Simulation summary

Compound & Symmetry & Method & Remark & Result \\
\hline
AuGaS2 & Pc & r2SCAN & - & effective hole mass along a direction tilted 3° from the c axis 0.45 m₀; m$_{h}$ at 3° to the (100) plane normal 0.67 m₀; hole effective mass along the b axis 6.9 m₀ \\
K6MnS4 & P63mc & r²SCAN+rVV10 & - & in-plane (ab) hole effective mass 26 m₀; hole eff. mass (c direction) 4.1 m₀ \\
HgBiAs & P3m1 & r²SCAN+rVV10 & metallic, and in good metals electrons carry most of the heat & B/G 2.11; v$_{l}$ 2.22 km/s; shear sound velocity 1.20 km/s; average elastic wave velocity v$_{m}$ 1.34 km/s; Debye characteristic temperature 132 K; theoretical minimum κ$_{L}$ 0.28 W/(m K) \\
La2CoRu2 & Immm & r²SCAN+SOC & - & magnetic anisotropy constant K 1.05 MJ/m³; E$_{MAE}$ 0.69 meV per magnetic atom; anisotropy field 8.4 T; magnetic hardness parameter κ 3.66; BH_max limit 20 kJ/m³; spin contribution to the magnetization 0.31 T \\
K$_{5}$Te$_{3}$ & I4/m & r²SCAN+rVV10 & - & B/G 1.61; v$_{l}$ 3.19 km/s; shear sound velocity 1.86 km/s; average elastic wave velocity v$_{m}$ 2.06 km/s; Debye characteristic temperature 184 K; theoretical minimum κ$_{L}$ 0.35 W/(m K) \\
MgGe(BO$_{3}$)$_{2}$ & R$\bar{3}$ & r2SCAN & - & volume 9 Å³/atom \\
Ag$_{2}$InGa & R3m & r2SCAN & - & R(450 nm) 80 %; R(550 nm) 78 %; R(633 nm) 80 %; R(650 nm) 80 % \\
Cs$_{2}$CdF$_{5}$ & P4/mmm & r2SCAN & - & real dielectric function ε$_{1}$(633 nm) 2.5; imaginary part of the dielectric function at 633 nm 0.45 \\
Ca$_{2}$La$_{2}$MgTi$_{3}$O$_{12}$ & P1 & r²SCAN+SOC & - & spin-splitting energy ΔE (VB) 0.00 meV; conduction-band spin splitting 0.00 meV \\
Ba$_{6}$Si$_{2}$O & P2$_{1}$/c & r2SCAN & - & incompressibility 23 GPa \\
CaScPt & P4/nmm & r2SCAN & - & Im ε$_{inter}$ at ħω = 0.5 eV 42; Im ε$_{inter}$ at ħω = 0.75 eV 28; Im ε$_{inter}$ at ħω = 1 eV 17; Im ε$_{inter}$ at ħω = 1.25 eV 17; Im ε$_{inter}$ at ħω = 1.5 eV 23; Im ε$_{inter}$ at ħω = 2 eV 14 \\
C10H10Br2O6 & Cc & r²SCAN+rVV10 & - & E$_{f}$ -0.4 eV/atom \\
TaV8W3 & P3m1 & r2SCAN & - & Im ε$_{inter}$ at ħω = 3 eV 21; Im ε$_{inter}$ at ħω = 5 eV 20 \\
Mg2AuInSe4 & I-42m & r²SCAN+rVV10 & - & conduction-band effective mass parallel to the ab plane 0.13 m₀; electron effective mass along c 0.16 m₀ \\
YScCuAl & F$\bar{4}$3m & r2SCAN & - & absorption cross section per unit volume of a small sphere in water from 400 to 700 nm 18 μm²/μm³; absorption cross section per unit volume of a small sphere in water from 700 to 1350 nm 6.7 μm²/μm³ \\
Fe$_{5}$Co$_{6}$Ge & Immm & r2SCAN & - & C11 372 GPa; C12 143 GPa; C13 79.9 GPa; C22 297 GPa; C23 144 GPa; C33 369 GPa \\